Computed values

At the DFT (PBEsol) level, ZnCdLa2As2O2 (space group P-4m2, #115) shows an elastic Debye temperature of 288.6 K.
At the DFT (PBEsol) level, RbKNaSb (space group P63mc) shows an elastic Debye temperature of 173.2 K.
At the DFT (PBEsol) level, InAsS3Se (space group P1, #1) shows an elastic Debye temperature of 180.8 K.
At the HSE06+D3(BJ) level, IrSnSe4 (space group P2/m) shows an elastic Debye temperature of 268.5 K.
According to DFT (r2SCAN), As2InSe4Cl (space group C2/m, #12) has an elastic Debye temperature of 196.2 K.
According to SevenNet-0 (machine-learned potential), TiAlCu3 intermetallic (space group R-3m, #166) (R-3m order with 57% unlike pairs) has an elastic Debye temperature of 248.4 K.
According to DFT (PBEsol), La2Hf2O7 (lanthanum hafnium oxide) (space group C2/m, #12) has an elastic Debye temperature of 254.6 K.
At the DFT (PBEsol) level, TiSe (titanium selenide) (space group P-6m2, #187) (on the lattice of ZrSe) shows an elastic Debye temperature of 389.6 K.
According to BEEF-vdW, HfTiO4 (hafnium titanium oxide) (space group Cmmm, #65) (on the lattice of HfGeO4) has an elastic Debye temperature of 568.4 K.
At the DFT (PBEsol) level, NbMo6Cr intermetallic (space group Cmmm, #65) shows an elastic Debye temperature of 464.5 K.
At the DFT (r2SCAN) level, K2AgAuO2 (potassium silver gold oxide) (space group C2/m, #12) shows an elastic Debye temperature of 140.6 K.
At the DFT (r2SCAN) level, Li (space group I4/mmm, #139) shows an elastic Debye temperature of 378.6 K. When Li (Im-3m) is measured, the Debye temperature is 344 K (low-temperature value).
According to PET-MAD-S 1.6 (machine-learned potential), Cs3H2F (space group P-3m1, #164) has an elastic Debye temperature of 156.6 K.
At the PET-OMat-S (machine-learned potential) level, FeCo7 intermetallic (space group Pmmm, #47) shows an elastic Debye temperature of 467.0 K.
At the DFT (PBEsol) level, CuYGeS3 (space group P21/m, #11) (on the lattice of YCuSnS3) shows an elastic Debye temperature of 251.4 K.
According to DFT (r2SCAN), Nb6Mg3Ag (space group Amm2) (on the lattice of Nb6AgHg3) has an elastic Debye temperature of 322.9 K.
According to DFT (PBEsol), ZnSr2GeN (space group P21/m, #11) has an elastic Debye temperature of 278.6 K.
At the DFT (PBEsol) level, Ca3AsBrCl2 (space group P4/mmm) shows an elastic Debye temperature of 322.6 K.
At the DFT (r2SCAN) level, YTiNi intermetallic (space group Pnma, #62) (on the lattice of ScTiNi) shows an elastic Debye temperature of 292.6 K.
According to DFT (PBEsol), Ca2CdO3 (calcium cadmium oxide) (space group Immm, #71) (on the lattice of Ca2MgO3) has an elastic Debye temperature of 554.5 K.
At the DFT (r2SCAN) level, Ba2PtCuAl4 (space group Amm2) shows an elastic Debye temperature of 273.9 K.
At the vdW-DF2 level, Hg2ZnS2Se (space group C2, #5) (remark: doubtful: it relaxed to a cell whose proportions differ from the given one's by over 8%) shows an elastic Debye temperature of 136.0 K.
At the DFT (PBEsol) level, MgP2 (space group Cmce) shows an elastic Debye temperature of 500.3 K and a hole mass (harmonic mean over directions) of 2.114 m_e.
At the DFT (PBEsol) level, Ti3Rh intermetallic (space group Cmcm, #63) shows an elastic Debye temperature of 412.5 K.